Simulation summary

When the mean spectrum of 64 random O atoms in amorphous mixed oxide of indium, gallium and zinc in the atomic proportions 1:3:2 (pristine, broadened by 1 eV, energies aligned to the experimental peak of ZnO) is calculated with r²SCAN with half a core hole (remark: such values missed their lab check; a learned potential made the glass), the onset of the O K-edge absorption (where the cross-section reaches 0.25 Mb) is 532.32 eV, the centroid of the O K-edge absorption (over 528 to 548 eV) is 539.06 eV and the peak energy of the O K-edge absorption (the only peak) is 537.6 eV.
When the reaction Ni* + 2 F* + HI(g) → Ni vacancy + NiFI(g) + HF(g) at a top Ni atom (originally bonded to 5 F) on NiF2(110) (1.20 nm² cell) is calculated with r²SCAN+rVV10 (remark: this method missed its lab check on which materials etch), the overall reaction energy per atom removed is 4.86 eV.
When the reaction HF(g) → F(surface) + 1/2 H2(g) on F adsorbed on clean W(100), coverage 30.0 nm⁻² (0.80 nm² surface cell) is calculated with rev-vdW-DF2//r²SCAN+rVV10 (remark: r2SCAN+rVV10 missed its lab check; a rebuilt layer, which a real surface needn't reach; r2SCAN+rVV10's magnetism here may be an artefact), the mean reaction energy (from zero up to this coverage) is -0.88 eV.
When the recoil ejection of Ru from the surface of Ru(0001), with a full layer of H in fcc hollows (θ = 0° kick along the outward normal to Ru, anchored by 9 Ru-Ru and 3 Ru-H bonds, 1.04 Å below the highest atom, 1.01 nm² cell, 0 K) is calculated with r²SCAN molecular dynamics (remark: this method missed its lab check on differences between elements' cohesive energies; it probably has to squeeze past another atom), the threshold recoil energy is 8.38 eV and the ratio of the threshold recoil energy to the frozen-atom removal energy is 1.02.
When an ordered monolayer of the amine C18H39N (R-NH2 → RNH2*, R = octadecyl) on bare (100) surface of ZrN (packing density 3.18 molecules/nm², 1 per supercell) is calculated with optB88-vdW on rev-vdW-DF2 geometries (remark: not checked against measurements), the reaction energy per molecule (from the uncoated surface and the gas, negative if favourable) is -3.11 eV.
When a surface Si atom (bonded to 2 Si and 4 Ti, and to Si of the adsorbate; 0.1 Å above the adsorbate-free surface's top heavy atom; one of 2 alike) beside intact adsorbed SiF2 on bare C54-TiSi2(001) (coverage 0.64 per nm²) is calculated with r²SCAN on r²SCAN+rVV10 geometries (remark: the thin slab distorts; the surface is metastable, as it has a lower form; a bond of the surface opens), the Bader charge of Si (ground state) is -0.31 e and the Bader charge of Si (with the core hole, counting its charge) is -1.22 e.
When O-site N paired with O-site N in ZrHfO$_4$ in Pc (polar orthorhombic phase, Hf and Zr in alternate (001) planes, charge -1, spin 1/2, on the O site with 2 Hf and 1 Zr at a mean 2.11 Å and the O site with 2 Hf and 2 Zr at a mean 2.19 Å, about C1 symmetry, nucleus: N with 2 Hf at 2.10 to 2.17 Å and 1 Zr at 2.21 Å, part of the defect and with the most spin) is calculated with r²SCAN on HSE06 geometries (remark: this charge is never the stable one), the quadrupole coupling eQVzz/h of ¹⁴N is 5.72 MHz and the net spin on the atom (in its Voronoi cell) is 0.793 electrons.
When Hf-site Pd in monoclinic HfO$_2$ (charge -3, spin 1/2, about C1 symmetry, nucleus: Hf with 7 O at 1.95 to 2.29 Å, 3.67 Å from the atom with the most spin) is calculated with r²SCAN on HSE06 geometries, the net spin on the atom (in its Voronoi cell) is 0.009 electrons.